Q: What does PBE give for P substituting for N in VZrCN (P3m1) (25% P)?
A: The lattice parameter a is 3.104 angstrom, the c is 5.616 angstrom, the average bond length at the dopant site (7 nearest neighbors) is 2.383 angstrom and the ΔV/V (per-atom volumes) is 7.273 %.

Q: What does HSE06@PBE give for AlGaAs<sub>2</sub>(010) (Cm) (film thickness 6.0 Å)?
A: The valence band maximum below the vacuum level is 5.76 eV.